[r²SCAN] Nb₂O₅ (space group C2/m, No. 12), +2% uniaxial strain along [001]: longest Nb–neighbour distance in the first coordination sphere = 2.135 Å